PBEsol gives Ge3Sn3Si2 (Cm) (+1.5% biaxial strain in the (001) plane) a strain energy of 3.423 meV per atom and an average in-plane stress (σxx + σyy)/2 (tensile > 0) of 1.440 GPa.

r2SCAN predicts that ordered Sn0.4Si0.2Ge0.4 (R3m) has an a-axis lattice constant of 4.229 Å, a unit-cell parameter c of 52.23 Å, a calculated density of 5.059 g cm⁻³, an average nearest-neighbor distance ⟨dNN⟩ of 2.540 Å, a shortest Si–X distance (X in the first shell) of 2.400 Å and a maximum first-shell Si–neighbour separation r_max of 2.595 Å.

WC predicts that Cd2Pb4Se3S3 (P1) (remark: doubtful) has a mh* (harmonic average over directions) of 0.330 m₀.

optB88-vdW gives ZrVSi2O7 (C2) (no spin) (remark: doubtful: it includes the strain energy of another functional's geometry) an energy relative to the ferromagnetically initialized configuration of 1164 meV per V atom.

TPSSh predicts that Sr2Ca2Sb2S (I4/mmm) (keeping the Sr2Ca2Sb2Se lattice) has a theoretical electronic band gap of 1.30 eV.

PBEsol gives Ba2IrAu (R3m) a mean magnitude of the group velocity on the Fermi surface of 2.364 10⁵ m/s.

r2SCAN+rVV10 gives V3Ta2Al (P4/mmm) a theoretical electronic band gap of 0.00 eV.

PBEsol gives Pt3Co2 (Cmmm) a V/N of 13.4 A^3/atom.

LDA gives ordered CdSe0.5Te0.5 (P-4m2) ([100] axis strained by +3%, remaining dimensions unchanged) a strain energy of 6.282 meV per atom and a tension-positive uniaxial stress of 2.164 GPa.

SOGGA predicts that FeNiSe (P-3m1) has a DOS near EF (about ±0.2 eV) of 0.723 states/eV per atom, a degree of spin polarisation around EF of -8.99 %, a maximum spin magnetic moment on a single atom of 2.490 Bohr magnetons, a magnetocrystalline anisotropy energy (positive for an easy axis) of 0.016 meV per atom, a magnetocrystalline anisotropy constant K (K > 0 for an easy axis) of 0.161 MJ/m³ and an orbital magnetic moment of the most magnetic element of 0.049 Bohr magnetons.

PET-OMat-S (machine-learned potential) predicts that ReIr8 (I4/mmm) has a ΔHf of -0.09 eV/atom.

HSE06 predicts that AgGaSe2 (AGSe) (P4_2/m) has a calculated density of 4.037 g cm⁻³, an average nearest-neighbor distance ⟨dNN⟩ of 2.450 Å, an a-axis lattice constant of 6.615 Å, a unit-cell parameter c of 6.308 Å and a mean distance d_avg of the 4 nearest atoms from the Ga site of 2.434 Å. Experimentally, AgGaSe2 (chalcopyrite, I-42d) has a density of 5.84 g/cm³ (X-ray).

r2SCAN gives CeNiSi (P63/mmc) a compression modulus of 109 GPa.

HSE06 gives Ga6NP4As (P3m1) a V/N of 19.2 A^3/atom.

HSE06 gives HfPdSb (P-62m) a DOS near EF (about ±0.2 eV) of 0.642 states/eV per atom.

PBEsol predicts that CoFeBi2O8 (Cmmm) has a V/N of 11.7 A^3/atom.